compound & symmetry & theory & remark & formation energy [eV per atom] \\
\hline
monoclinic K$_{3}$Ag$_{2}$AuF$_{6}$ & C2/m, No. 12 & WC & doubtful: it includes the strain energy of another functional's geometry & -1.7 \\
tetragonal Mg$_{4}$NbO$_{5}$ & I4/m, No. 87 & DFT-PBEsol & - & -2.3 \\
orthorhombic LaPd$_{4}$Zn & Cmmm, No. 65 & DFT (LDA) & - & -0.7 \\
GaAl3PSb3 & R3m & OFR2 & - & -0.2 \\
tetragonal Ta$_{2}$Pd & I4/mcm, No. 140 & DFT-PBEsol & - & -0.1 \\
trigonal Ga$_{2}$Al$_{2}$P$_{3}$As & P3m1, No. 156 & DFT-r2SCAN & - & -0.6 \\
orthorhombic Ag$_{2}$SnTe$_{3}$ & Imm2, No. 44 & DFT-PBEsol & - & -0.1 \\
orthorhombic Br$_{4}$ICl$_{3}$ & Imm2, No. 44 & r²SCAN+D3(BJ) & - & -0.3 \\
trigonal ZrTiPtSe$_{6}$ & P3m1, No. 156 & PET-OMat-S (machine-learned potential) & doubtful: it includes the strain energy of another functional's geometry & -0.9 \\
trigonal ZrTi$_{5}$C$_{6}$ & P-3m1, No. 164 & DFT-PBEsol & - & -0.9 \\
orthorhombic Ti$_{3}$Ir$_{2}$ZnGa$_{2}$Al & Amm2, No. 38 & DFT-PBEsol & - & -0.6 \\
monoclinic Y$_{2}$Cu$_{3}$Al & Cm, No. 8 & optPBE-vdW & doubtful: it includes the strain energy of another functional's geometry & -0.4 \\
tetragonal MgAgP & P4/nmm, No. 129 & DFT-HSE06 & - & -0.3 \\
monoclinic AgCdInSe$_{3}$ & Cm, No. 8 & r²SCAN+D3(BJ)-ATM & - & -0.6 \\
tetragonal CaPdAgSi$_{2}$ & I-4m2, No. 119 & N12 & - & -0.5 \\
monoclinic Cu$_{2}$InScO$_{4}$ & P2/m, No. 10 & vdW-DF-C09 & - & -1.9 \\